Simulation summary

According to DFT-HSE06, an As DB with one Al, one Ga and one In back bond near the Al2O3/As-terminated In0.5Ga0.5As(001) interface (1.1 Å into the In0.5Ga0.5As from interface 1, the upper As-terminated (001) face of In0.5Ga0.5As against Al2O3, total charge 0, reaction: As-H + H2O → As-OH + H2) (remark: one path at one site in one model; an end point may not be fully relaxed; may include a change elsewhere in the stack; not checked against measurements) has an energy of the initial state relative to the neutral passivated site alone and H2O in the gas of 0.28 eV.